Simulation summary

clean W(110) single-crystal surface, ordered monolayer of the thiol C6H5F9S (R-SH → RS* + ½ H2, R = 1H,1H,2H,2H-perfluorohexyl), molecules packed at 3.54 per nm², 1 to a cell | rev-vdW-DF2 (remark: this kind of calculation missed its lab check; such changes were mostly too negative) | work-function modification Δϕ due to the coating: -0.28 eV
bare monoclinic HfO2(001), ordered monolayer of the carboxylic acid C9H18O2 (R-COOH → RCOO* + H*, R = octyl, H* on a surface anion), 3.79 molecules per nm², 1 per cell | r²SCAN+rVV10 on rev-vdW-DF2 geometries (remark: this kind of calculation missed its lab check; such changes were mostly too negative; includes a rearrangement of the surface) | vacuum level shift ΔE$_{vac}$ on coating, excluding band bending: -1.98 eV